Computed values

Calculations on the (01-18) surface plane of N4TaZr3 [R-3m, #166] with r2SCAN yield a work function Φ of 2.38 eV.

Calculations on Cr2LaO6Pr [Pmc21, #26] with r²SCAN+rVV10 yield a DOS effective mass of electrons m_de of 2.98 m_e, a DOS effective mass m_d* for holes of 9.01 m_e, a smallest vertical gap to the next band up among states near the conduction band edge of 0.00 eV, an effective electron mass m_n* in the direction of lowest mass of 0.70 m_e, an electron effective mass in the heaviest direction of 1.40 m_e and a magnitude of the exchange splitting of the conduction band edge of 0.00 eV.

Calculations on CeIr2B [I41/amd] with r2SCAN yield a maximum magnetic moment on an individual atom of 0.47 μB, a magnetization of 0.10 T, an absolute value of the spin polarization at E_F of 17 % and an energy advantage of parallel spin alignment over the best alternative arrangement of 5 meV per magnetic atom.

Calculations on HfSn2 [P6222, #180] with r²SCAN+rVV10 yield a ΔE_f of -0.33 eV per atom.

With r²SCAN+D4, we obtain for HfSe4Te [Cmc21, #36] an average volume per atom of 28.1 Å³/atom.

With r2SCAN, we obtain for Na2O13Ti6 [C2/m, #12] a B_0 of 129 GPa.

Calculations on Sr8Hg7CdS16 [P-1] with HSEsol yield a magnetic moment of 0.00 μB/atom.

Calculations on Ga2La4O [I4/mmm, #139] with r²SCAN+rVV10 yield a ΔE_f of -1.24 eV per atom.

Calculations on Ca3PtSn3 [C2/m, #12] with r²SCAN+rVV10 yield a ΔE_f of -0.87 eV per atom.

Calculations on Zr2Ag [I4/mmm] with r2SCAN yield a B_0 of 107 GPa.

With r2SCAN, we obtain for GeTa [P213, #198] a lowest plasma frequency ω_p along any direction of 4.37 eV, a max. eigenvalue of the ω_p tensor of 4.37 eV, an ω_p (E ∥ a) of 4.37 eV, a plasma energy along the b direction of 4.37 eV, a plasma frequency along the c axis of 4.37 eV and a root-mean-square Fermi speed ⟨v_F²⟩^(1/2) of 6.36 10⁵ m/s.

Calculations on Ba2S4Ti [Pnma, #62] with r2SCAN yield a mass density of 3.83 g/cm3, a signed distance to the hull of all other phases (positive above) of -15 meV/atom and a cohesive energy of the solid of 5.05 eV per atom.

Calculations on a neutral Mg vacancy (VMg) in K2MgTe2 [Ibam, #72] (Mg-rich limit) with r²SCAN+rVV10 yield a formation energy of 3.70 eV.

Calculations on delta′-NTi2 with RPBE yield an E_ad of N using RPBE of -3.43 eV.

Experimentally, Bi2GeTe4 (R-3m) has a formation enthalpy of -114 kJ/mol. With r2SCAN, we obtain for Bi2GeTe4 [R-3m, #166] a ΔE_f of -0.19 eV per atom.

With r2SCAN, we obtain for the (131) surface plane of In2Lu [Cmmm, #65] a r2SCAN molecular adsorption energy of H2O of -0.92 eV.